- SrPd2Ga (P63/mmc), (10-10) surface, 7.5 Å film: DFT (PBEsol) workfunction 3.36 eV